{"compound": "AlSb", "space_group": "F-43m", "experiment": "microindentation hardness 400 kgf/mm² (zinc blende, 20 g load, PMT-3 microhardness tester), longitudinal speed of sound 4.91 km/s, transverse speed of sound 2.84 km/s, Debye temperature 292 K (referred to 0 K)", "method": "DFT (PBEsol)", "empirical-model Hv [GPa]": 4.347, "longitudinal wave velocity of the polycrystalline aggregate [km s⁻¹]": 4.657, "transverse wave speed cT in a polycrystalline solid [km s⁻¹]": 2.652, "Debye temperature (elastic) [K]": 281.9}
{"compound": "GaSb", "experiment": "microindentation hardness 4.48 GPa, longitudinal speed of sound 4.26 km/s (298 K), transverse speed of sound 2.52 km/s, Debye temperature 274 K (zincblende, 200 K, calorimetric)", "method": "DFT (PBEsol)", "empirical-model Hv [GPa]": 4.507, "longitudinal wave velocity of the polycrystalline aggregate [km s⁻¹]": 4.074, "transverse wave speed cT in a polycrystalline solid [km s⁻¹]": 2.336, "Debye temperature (elastic) [K]": 251.3}
{"compound": "zinc-blende GaAs", "space_group": "F-43m", "experiment": "microindentation hardness 720 kgf/mm², longitudinal speed of sound 5.2 km/s (293 K), transverse speed of sound 3.35 km/s (single crystal, 300 K, piezoelectrically active shear mode), Debye temperature 344 K (cubic)", "method": "DFT-LDA", "empirical-model Hv [GPa]": 6.714, "longitudinal wave velocity of the polycrystalline aggregate [km s⁻¹]": 5.016, "transverse wave speed cT in a polycrystalline solid [km s⁻¹]": 2.875, "Debye temperature (elastic) [K]": 337.7}
{"compound": "AlAs", "experiment": "microindentation hardness 5 GPa (sphalerite, 50 g load), longitudinal speed of sound 5.7 km/s (approximate, derived from GaAs/AlAs superlattice line frequencies with elastic model, along growth axis, Raman folded acoustic phonons), Debye temperature 417 K (cubic, 300 K)", "method": "DFT (PBEsol)", "empirical-model Hv [GPa]": 5.947, "longitudinal wave velocity of the polycrystalline aggregate [km s⁻¹]": 5.815, "transverse wave speed cT in a polycrystalline solid [km s⁻¹]": 3.266, "Debye temperature (elastic) [K]": 380.9}
{"compound": "zinc-blende AlP", "experiment": "Knoop hardness 500 kgf/mm² (zincblende), Debye temperature 687 K (300 K)", "method": "MACE-MPA-0+D3(BJ) (machine-learned potential)", "empirical-model Hv [GPa]": 6.601, "longitudinal wave velocity of the polycrystalline aggregate [km s⁻¹]": 8.183, "transverse wave speed cT in a polycrystalline solid [km s⁻¹]": 4.276, "Debye temperature (elastic) [K]": 523.6}